First-principles data

- reaction Si2H6* → 2 SiH3* on Si-terminated IrSi(011) (axes b < a < c) precovered with 5.1 F per nm², supercell area of 1.57 nm²: rev-vdW-DF2 (remark: this method missed its lab check on clean surfaces' barriers; only an estimate, as no saddle converged; further bonds break past the saddle) reverse activation barrier from the separately adsorbed products 3.16 eV
- CH$_3$OH* → CH$_2$OH* + H* on Ru(10-15) precovered with 8.9 CO/nm², supercell area of 1.35 nm²: RPBE//rev-vdW-DF2 (remark: the barrier may be too high, as the path starts above the reactants' lowest state; the layer rearranges into a higher form than its reference, and a lower one may exist; the search may have missed a lower arrangement of the layer) reverse activation barrier from the separately adsorbed products 0.28 eV, transition-state energy relative to that on the clean surface, both referenced to the gas phase 1.01 eV
- reaction SiH4* + Cl* → SiH3* + HCl* on Ru/Si-terminated CsCl-type RuSi(110) precovered with 7.2 Cl per nm², supercell area of 0.97 nm²: r2SCAN+rVV10//rev-vdW-DF2 (remark: the same calculation in rev-vdW-DF2 missed its lab check on clean surfaces' barriers; an adsorbed state may be short-lived; the surface itself rearranges; the layer rearranges into a higher form than its reference, and a lower one may exist) reverse activation barrier from the separately adsorbed products 0.74 eV
- Si$_2$H$_6$(ads) → SiH$_3$SiH$_2$(ads) + H(ads) on Si-terminated CoSi$_2$(111) at a Cp precoverage of 2.7 nm⁻², supercell area of 1.49 nm²: rev-vdW-DF2 (remark: this method missed its lab check on clean surfaces' barriers; the layer rearranges into a higher form than its reference, and a lower one may exist; the barrier may be far too high, as the path may not begin at the reactant's lowest pose; the search may have missed a lower arrangement of the layer; DFT didn't follow the whole path) reverse activation barrier from the separately adsorbed products 1.33 eV
- cleavage of Si$_2$H$_6$* into SiH$_3$SiH$_2$* and H* on the (100) face of Co/Si-terminated CoSi predosed with 1.3 iPr-amd per square nanometre, 1.56 nm² cell, iPr-amd: N,N'-diisopropylacetamidinate: r2SCAN+rVV10//rev-vdW-DF2 (remark: the same calculation in rev-vdW-DF2 missed its lab check on clean surfaces' barriers; the slab's lower magnetic state isn't used) reverse activation barrier from the separately adsorbed products 1.22 eV, apparent activation barrier, referenced to the gas-phase reactant -2.13 eV
- SiH$_3$SiHSiH$_3$–H bond-breaking step Si$_3$H$_8$* → SiH$_3$SiHSiH$_3$* + H* on Si-terminated Mo$_3$Si(110) with 3.0 CO nm⁻² preadsorbed, supercell area of 1.35 nm²: RPBE//rev-vdW-DF2 (remark: an adsorbate has partly split) reverse activation barrier from the separately adsorbed products 0.87 eV
- AlH(CH$_3$)$_2$* → AlH(CH$_3$)* + CH$_3$* step on a mixed Al/Ni-terminated NiAl(110) slab carrying 2.4 co-adsorbed Cp per nm², supercell area of 1.64 nm²: RPBE//rev-vdW-DF2 (remark: the search may have missed a lower arrangement of the layer) reverse activation barrier from the separately adsorbed products 0.28 eV
- SiHCl$_3$* dissociation into SiHCl$_2$* and Cl* on Si-terminated TaSi$_2$(10-12) with 7.9 preadsorbed Br atoms per nm², supercell area of 1.53 nm²: optB88-vdW//rev-vdW-DF2 (remark: the same calculation in rev-vdW-DF2 missed its lab check on clean surfaces' barriers; the surface itself rearranges; the layer rearranges into a lower form than its reference; the layer rearranges into a higher form than its reference, and a lower one may exist; the layer has a lower arrangement that the search missed; may include a further rebuilding of the surface; only an estimate, as no saddle converged) reverse activation barrier from the separately adsorbed products 1.39 eV
- hydrogen loss from adsorbed CH$_3$CH$_2$OH (CH$_3$CH$_2$OH* → CH$_3$CHOH* + H*) on the Ir(111) slab carrying 1.9 preadsorbed C5H4Me groups per nm², supercell area of 1.61 nm²: RPBE//rev-vdW-DF2 reverse activation barrier from the separately adsorbed products 0.64 eV
- dissociation of adsorbed N$_2$O into adsorbed NO and N on Mo(110) with 1.7 preadsorbed ethylbenzene molecules per nm², 1.75 nm² cell, PhEt: ethylbenzene: r2SCAN+rVV10//rev-vdW-DF2 (remark: the same calculation in rev-vdW-DF2 missed its lab check on clean surfaces' barriers; the search may have missed a lower arrangement of the layer) reverse activation barrier from the separately adsorbed products 2.90 eV, apparent activation barrier, referenced to the gas-phase reactant -2.68 eV